DFT results

Compound; Space group; System; Functional; Electron affinity (EA) [eV]
GeSi₂N₄; P2₁/m; (010) surface, 7.4 Å thick film; PBE+D3(BJ); 4.7